Simulation summary

Crystal & Symmetry & Theory & Mean Bader charge (Ni) [e] & Mean Bader charge (Ru) [e] & Mean Bader charge (As) [e] \\
\hline
NiRu₃As₈ & P2/m & r²SCAN & 0.15 & 0.03 & -0.03 \\